Computed values

Crystal; Symmetry; Method; Formation energy [eV atom⁻¹]
WSiC2; P3m1; PBE; 0.27